Crystal, Symmetry, Case, Method, Remark, Calculated bandgap energy [eV]
GaAl2Se3, C2/m, -, HSE06+D3, -, 2.55
C₆H₈N₂O₄, #14, -, DFT (LDA), -, 2.89
AlInPAs, #156, +3% uniaxial strain along [1-100], M11, -, 5.59
NiCo₅Fe₂, #139, -2% uniaxial strain along [001], DFT-PBEsol, -, 0.00
orthorhombic MoF₆, -, +1.5% uniaxial strain along [001], rev-vdW-DF2, -, 4.01
YbLiSe₂, #166, on the lattice of LiYbS2, HSEsol, 4f levels left out, 1.58
RuCr₂, #227, -, HSE12s, -, 0.00
NbGaO₄, #12, -, SCAN, -, 3.97